crystal, symmetry, functional, frequency of the strongest IR mode [cm-1], integrated intensity of the strongest infrared absorption band [km/mol], sum of infrared (IR) band intensities [km/mol], highest polar longitudinal optical phonon frequency [cm-1]
Sr3B2S6, No. 15, DFT-r2SCAN, 860, 975, 4210, 888
PrB2O4Cl, No. 2, DFT-r2SCAN, 1394, 2233, 7105, 1574